clean (1̄11)-oriented monoclinic ZrO₂ surface, surface O atom (bonded to 2 Zr, and to Al of the adsorbate; level with the adsorbate-free surface's top heavy atom) beside intact adsorbed AlEt3, 0.75 nm⁻² coverage; r2SCAN+rVV10; shortest O–Zr bond 2.04 angstrom; longest O–Zr bond 2.12 angstrom; O(surface)-Al(adsorbate) bond distance 1.79 angstrom